Formula	Space group	Functional	Mean bond length between the Nb site and its 12 nearest neighbours [Å]
TiNbPt10	C2/m	r²SCAN	2.769
NbAu3Ni	C2/c	r²SCAN	2.829
Nb3RhCo4Ir4	P2/m	r²SCAN	2.674
Nb2IrAl5	C2/m	r²SCAN	2.818